Simulation summary

hydrogen-terminated silicon (110) surface with one H on each topmost atom, recoil ejection of SiH from the surface, kick along the outward normal to the group SiH as a whole, which has 3 Si-Si bonds to the surface and whose Si lies 1.22 Å below the highest atom, 1.25 nm² cell at 0 K / RPBE on r²SCAN geometries (remark: the same calculation in r2SCAN missed its lab check on differences between elements' cohesive energies) / frozen-atom removal energy (to take neutral SiH far away with every atom frozen) 6.56 eV